Calculated properties

Crystal & Space group & Case & Functional & Result \\
\hline
BaCl2·H2O & Pnma, no. 62 & N_O, Δμ at the growth limit of lowest defect ΔH_f & r2SCAN with HSE06 band edges & formation energy E_f of the defect with charge +1 for a Fermi level at the top of the valence band 1.50 eV; formation energy E_f of the defect with charge 0 for a Fermi level at the top of the valence band 3.54 eV; formation energy E_f of the defect with charge -1 for a Fermi level at the top of the valence band 6.53 eV \\
BaCu2O3 & Cmmm & (101) surface, ending in BaCu2O3 over BaCu2O3 & r²SCAN & depth of empty surface states below the conduction band minimum 0.40 eV; scalar surface stress ½ Tr f (positive if tensile) 0.8 N/m \\
Ni0.746Pd0.254 & Fm-3m, no. 225 & random substitutional alloy & r²SCAN & mean magnitude of m_s(Ni) inside atomic spheres 0.89 Bohr magnetons; mean magnitude of m_s(Pd) inside atomic spheres 0.26 Bohr magnetons \\
AlPtHo (101) surface & Pnma, no. 62 & top layer HoPt, then Ho & r²SCAN & surface energy 1.41 J/m^2 \\